ZrCuGe2 in P4/nmm, tetragonal, As-on-Ge substitution (4-fold site), 1 in 16 | r2SCAN+SOC (remark: doubtful: it includes the strain energy of another functional's geometry) | substitution energy E_sub -0.71 eV
tin(IV) selenide (SnSe2), P-on-Se substitution in a sheet, 1 in 24 | HSE | work function 6.50 eV
Ca2AgIn8 in P4/mmm, tetragonal, neutral vacant Ag site, 44-atom cell | rev-vdW-DF2 | density of states N(E) averaged over approximately EF ± 0.4 eV 0.461 states/eV per atom
CoPd3Ni3 in Imm2, orthorhombic | PET-OMat-S (machine-learned potential) | formation enthalpy 0.03 eV atom⁻¹
Hf5Si3 in P63/mcm, hexagonal, Ga-on-Si substitution, 1 in 12 | PET-MAD-S 1.6 (machine-learned potential) | substitution energy E_sub 0.73 eV
Be2CuGaS4 in I-42m, tetragonal | r²SCAN | formation enthalpy -0.96 eV atom⁻¹
Y2ScN3 in P-3m1, (11-20) surface, 5.0 Å film | HSE | E_surf 2.77 J/m²
Cu2ZnHg3B2Se8 in C2, monoclinic | GW (G₀W₀@r2SCAN) | theoretical electronic band gap 0.45 eV
LaRu2Si2N(100) surface in I4/mmm, tetragonal, 4.1 Å film | HSE | work function 4.31 eV
Ti8Ta4CoNi3 in I4/mmm, tetragonal | r²SCAN | formation enthalpy -0.16 eV atom⁻¹
Sr2Fe2OSe2F2(100) surface in I4/mmm, tetragonal, 6.0 Å film | HSE | largest on-site spin moment 3.351 Bohr magnetons
Cr3Si-type Mo3Sn, Hf-on-Mo substitution, 1 in 24 | r²SCAN | substitution energy E_sub -0.72 eV
TaVMo in P4/nmm | r2SCAN+SOC | formation enthalpy -0.09 eV atom⁻¹
Sr2Au5Al5 in Pmmm, orthorhombic, Ag-on-Au substitution (next to 6 Al), 1 in 10 | GGA-PBEsol | density of states N(E) averaged over approximately EF ± 0.4 eV 0.374 states/eV per atom
BaMg2PtAu in I4mm, tetragonal | PET-MAD-S 1.6 (machine-learned potential) | GH 23.13 GPa | isotropic Young's modulus in the Voigt–Reuss–Hill (VRH) scheme 61.07 GPa | C11 83.33 GPa | C12 36.02 GPa | C13 47.49 GPa | C33 81.86 GPa
ZrTiGe(001) surface in I4/mmm, tetragonal, 22.3 Å film | BEEF-vdW | work function 3.43 eV